{"formula": "Rh4As3Te5", "sg": "#146", "xc": "r2SCAN", "εd of occupied Rh states [eV]": -3.38}